- MnPd2Zn in I4/mmm, No. 139: r2SCAN meta-GGA volumetric mass density 9.64 g/cm3, E_hull (compound itself excluded from the hull) 4 meV per atom, atomisation energy per atom 3.79 eV/atom, total density of states (TDOS) at E_F 0.15 per eV per atom
- Hf2Os4SnSi in P4/mmm, (112) surface: r2SCAN meta-GGA work function Φ 4.44 eV